First-principles data

HSE06 hybrid DFT gives GaC5NH5I3 [P-1] a calculated minimum direct energy gap of 3.87 eV, a calculated energy gap including spin-orbit interaction of 3.66 eV and a calculated minimum direct band gap with spin-orbit coupling of 3.68 eV. HSE06 hybrid DFT predicts that KTlAgBr6 [C2] has a calculated minimum direct energy gap of 1.30 eV and a calculated energy gap including spin-orbit interaction of 1.13 eV. HSE06 hybrid DFT predicts that CsSrCl3 [P4/mbm] has a calculated minimum direct energy gap of 6.67 eV and a calculated energy gap including spin-orbit interaction of 6.60 eV. r2SCAN+rVV10 predicts that Te3Cl2 [P21/c] has a calculated minimum direct energy gap of 1.57 eV and a calculated energy gap including spin-orbit interaction of 1.44 eV. In the lab, it shows a band gap of 1.35 eV (single crystal, electrical conductivity vs temperature) and an optical gap of 1.3 eV (powder, diffuse reflectance). HSE06 hybrid DFT predicts that Ba2MnNbO6 [I4/mmm] has a calculated minimum direct energy gap of 2.81 eV. HSE06 hybrid DFT gives Bi2Se2S [Immm] a calculated minimum direct energy gap of 0.85 eV, a calculated energy gap including spin-orbit interaction of 0.10 eV and a calculated minimum direct band gap with spin-orbit coupling of 0.10 eV. HSE06 hybrid DFT gives K2PuBr2Cl4 [C2/m] a calculated minimum direct energy gap of 2.61 eV. HSE06 hybrid DFT gives KAgMoCl6 [P-31c] a calculated minimum direct energy gap of 1.31 eV. HSE06 hybrid DFT gives HgBr2 [Cmc21] a calculated minimum direct energy gap of 3.33 eV, a calculated energy gap including spin-orbit interaction of 3.25 eV and a calculated minimum direct band gap with spin-orbit coupling of 3.26 eV. Experiment gives it a band gap of 3.5 eV (end member of Hg(BrxI1-x)2) and a band gap of 3.6 eV. HSE06 hybrid DFT gives CsV2S3 [Cmcm] a calculated minimum direct energy gap of 0.69 eV. HSE06 hybrid DFT predicts that C14H18Br4GeN2 [C2/m] has a calculated minimum direct energy gap of 2.94 eV and a calculated energy gap including spin-orbit interaction of 2.93 eV. r2SCAN meta-GGA gives Rb3PuV2O8 [P-3m1] a calculated minimum direct energy gap of 0.87 eV and a calculated energy gap including spin-orbit interaction of 0.51 eV. HSE06 hybrid DFT predicts that MgNbOsGa [F-43m] has a calculated minimum direct energy gap of 1.38 eV, a calculated energy gap including spin-orbit interaction of 0.88 eV and a calculated minimum direct band gap with spin-orbit coupling of 1.33 eV. HSE06 hybrid DFT gives LiBaFeF6 [P312] a calculated minimum direct energy gap of 6.33 eV. HSE06 hybrid DFT gives CsBrF2 [Pnma] a calculated minimum direct energy gap of 5.17 eV and a calculated energy gap including spin-orbit interaction of 5.05 eV. HSE06 hybrid DFT gives K2Ta3Cl9 [C2/m] a calculated minimum direct energy gap of 1.91 eV, a calculated energy gap including spin-orbit interaction of 1.78 eV and a calculated minimum direct band gap with spin-orbit coupling of 1.81 eV. r2SCAN+rVV10 predicts that HgSn4Br8 [C2/m] has a calculated minimum direct energy gap of 2.32 eV and a calculated energy gap including spin-orbit interaction of 2.21 eV. HSE06 hybrid DFT predicts that GdBr2Cl [C2/m] has a calculated minimum direct energy gap of 5.06 eV. HSE06 hybrid DFT predicts that LiMgCrO4 [Cmcm] has a calculated minimum direct energy gap of 2.51 eV. HSE06 hybrid DFT gives HfNAt [Pmmn] a calculated minimum direct energy gap of 1.94 eV, a calculated energy gap including spin-orbit interaction of 1.43 eV and a calculated minimum direct band gap with spin-orbit coupling of 1.43 eV. HSE06 hybrid DFT predicts that NaMgBr2Cl [Cmcm] has a calculated minimum direct energy gap of 5.14 eV and a calculated energy gap including spin-orbit interaction of 5.06 eV. HSE06 hybrid DFT gives C35H27N3O2 [C2] a calculated minimum direct energy gap of 4.19 eV and a calculated energy gap including spin-orbit interaction of 4.19 eV. GW (G0W0@r2SCAN) gives SrMoON2 [P1] a calculated minimum direct energy gap of 1.84 eV, a quasiparticle renormalization factor Z at the VBM of 0.73, a quasi-particle pole strength at the conduction band bottom of 0.75, a calculated energy gap including spin-orbit interaction of 1.83 eV and a calculated minimum direct band gap with spin-orbit coupling of 1.83 eV. HSE06 hybrid DFT gives CuCm4O7 [C2/m] a calculated minimum direct energy gap of 3.23 eV and a calculated energy gap including spin-orbit interaction of 2.89 eV.